DFT results

formula  space group  functional  remark  magnetic moment per atom [Bohr magnetons per atom]
TaW3O9F3  R32  r²SCAN  the magnetic order is undecided  0.0
ordered PtHg0.25Zn0.75  P4/mmm  r²SCAN  -  0.0
MgBe25Te26  P3  r²SCAN  -  0.0
Mg3Zr4N7  I4/mmm  r2SCAN+rVV10  -  0.0
Ti2TaW  F-43m  r²SCAN  -  0.5
LaB3O6  R3  r²SCAN  -  0.0
FeRhO3  R3c  r2SCAN+U  -  0.0
TaS2  P63/mmc  r²SCAN  the magnetic order is undecided  0.2
GeSeS  I2_12_12_1  r2SCAN+rVV10  -  0.0
GdNi2O4  P2_1/c  r2SCAN+U  the magnetic order is undecided  0.0
ReOsB4  Amm2  r²SCAN  -  0.0
MgPtO3  P2_1/c  r²SCAN  -  0.0
NiGeTe  Pbca  r²SCAN  -  0.0
Na4Sn2Sb2IBr  R3m  HSE06+D3  -  0.0
Cu2SiO3  Cmc2_1  HSE  -  0.0
HgGa2Se2  R-3m  r2SCAN+rVV10  -  0.0
ordered RbBr0.5Cl2.5  Pmc2_1  r2SCAN+rVV10  -  0.0
ordered Ga0.2Al0.8P  Imm2  r2SCAN+rVV10  -  0.0
HgNiAsO4  P-1  r2SCAN+U  -  0.0
Ti2FeNiSn2  P-4m2  r²SCAN  the magnetic order is undecided  0.0
Ga6W8Mo3Te5Se6S17  P3  r2SCAN+rVV10  -  0.0
Si3Se2S4  Fdd2  r2SCAN+rVV10  -  0.0
LiNi2H4  Cmcm  r²SCAN  -  0.0
BiMnO(PO4)  P-1  r2SCAN+U  -  0.0